Crystal  Case  Theory  Remark  Result
adsorbate-free Ru (0001) facet  Cl atom (in Cl3W; bonded to W, and to Ru of the surface) of the adsorbed product of the step WCl4* → WCl3* + Cl* (earlier: WCl5 dissociates at its bond to Cl), surface coverage 0.99 nm⁻²  RPBE ΔSCF on r²SCAN+rVV10 geometries  its lab check passed, but had no case like this; the product may have lower forms  core-level Cl 2p3/2 binding energy (from the Fermi level, calibrated to one measured line) 199.00 eV
an isolated pair of neutral Rb and Lu atoms  lowest electronic state found, head-on collision, by centre-of-mass energy  scalar-relativistic MP2  not checked against measurements  distance of closest approach (at 1000 eV) 0.683 Å; distance of closest approach (at 3000 eV) 0.505 Å
amorphous HfO2 with 6.7 OH per nm²  reaction O-H* + Hf(NMe2)4 → O-Hf(NMe2)3* + HNMe2 (Hf(NMe2)4 = tetrakis(dimethylamido)hafnium) at a full inhibitor layer of butylphosphonic acid (bound by BuPO3H2 + OH* → PC4H10O3* + H2O; 3.3 per nm²), less one molecule per cell,, 1.19 nm² cell  r²SCAN+rVV10  not checked against measurements; one patch of a glass that a learned potential made; other bonds change too  reaction energy (from the separated reactants to the adsorbed products) -2.85 eV; reaction energy (from the separated reactants to the separated products) -2.60 eV
adsorbate-free Mo (110) facet  surface Mo atom (bonded to 10 Mo, and to 2 C and W of the adsorbate; 0.1 Å above the adsorbate-free surface's top heavy atom) beside the adsorbed product of the step W(CO)6 → W(CO)5* + CO*, surface coverage 0.89 nm⁻²  RPBE ΔSCF on r²SCAN+rVV10 geometries  its lab check passed, but had no case like this; the product may have lower forms  core-level Mo 3d5/2 binding energy (from the Fermi level, calibrated to one measured line) 227.82 eV; core-level Mo 3d5/2 binding-energy shift (relative to the substrate's own line) -0.08 eV